{"formula": "hexagonal Fe3Ti2Si", "sg": "P63/mmc, hexagonal", "case": "dilute solid solution of copper", "xc": "DFT-r2SCAN", "heat of solution of Cu [eV]": 0.49, "heat of solution of Cu at saturation [eV]": 0.55, "change of volume by one atom of Cu [Å³]": 1.4, "excess of the heat at saturation over that from the element [eV]": 0.06}
{"formula": "tetragonal InZn2LiTe4", "sg": "I-42m, tetragonal", "xc": "derived from HSE06, and from the study of doping limits (r²SCAN+rVV10, against HSE06's band edges)", "span between the two doping limits [eV]": 0.89}
{"formula": "orthorhombic Ta2Ti3Sr2K2Cs2O14F2", "sg": "Fmm2, orthorhombic", "xc": "r²SCAN+rVV10", "net magnetic moment [μB/atom]": 0.00}
{"formula": "orthorhombic VFeSi2O6", "sg": "Pna21, orthorhombic", "xc": "r²SCAN+U", "lead of parallel spins over the best other order [meV per magnetic atom]": -68}